Calculated properties

MgCu$_{2}$Si$_{2}$ (No. 139) by r2SCAN meta-GGA -> mean imaginary part of the interband dielectric function from 800 to 2500 nm 17
Sr$_{2}$AgGa$_{4}$Al$_{3}$ (No. 115) by r2SCAN meta-GGA -> mean imaginary part of the interband dielectric function from 800 to 2500 nm 25